{"formula": "cluster of 4 Ag atoms on the bare monoclinic HfO2(-111) surface", "case": "most stable isomer lying flat on the surface", "xc": "r2SCAN+rVV10", "smallest Ag-Ag separation within the cluster [angstrom]": 2.59, "nearest-neighbor distance to a surface O atom [angstrom]": 2.25, "Σq_Bader over the cluster atoms [e]": 0.09, "μ_spin(cluster), Hirshfeld [μB]": 0.0, "cluster–support adhesion energy, E_adh (gas-phase cluster fixed in the adsorbed geometry as reference, positive for binding) [eV]": 3.23}
{"formula": "6-atom Ag cluster on clean Ge(100), p(2×2) asymmetric-dimer reconstruction", "case": "most stable isomer lying flat on the surface", "xc": "r2SCAN+rVV10", "smallest Ag-Ag separation within the cluster [angstrom]": 2.73, "nearest-neighbor distance to a surface Ge atom [angstrom]": 2.61, "Σq_Bader over the cluster atoms [e]": 0.24, "μ_spin(cluster), Hirshfeld [μB]": 0.0, "cluster–support adhesion energy, E_adh (gas-phase cluster fixed in the adsorbed geometry as reference, positive for binding) [eV]": 8.08}